Simulation summary

Formula; System; Functional; N effective coordination number; Average bond distance of N to its bonded neighbors [angstrom]
Sr/Ge co-doped zinc-blende AlN (8.33% Sr and 8.33% Ge, as fractions of cation sites); no applied stress, one SQS realization with cell contents Al40Sr4Ge4N48; r²SCAN+rVV10; 3.7; 1.901
planar-constrained hexagonal h-AlN with 16.7% of the cations replaced by Mg and 16.7% by Sn; no applied stress, one SQS realization with cell contents Al32Mg8Sn8N48; r²SCAN+rVV10; 4.4; 1.996
planar-constrained hexagonal h-AlN with 25% of the cations replaced by Zn and 25% by Sn; no applied stress, one SQS realization with cell contents Al24Zn12Sn12N48; r²SCAN+rVV10; 4.0; 2.000
planar-constrained hexagonal h-GaN with 8.33% of the cations replaced by Zn and 8.33% by Ge; no applied stress, one SQS realization with cell contents Ga40Zn4Ge4N48; r²SCAN+rVV10; 3.6; 1.939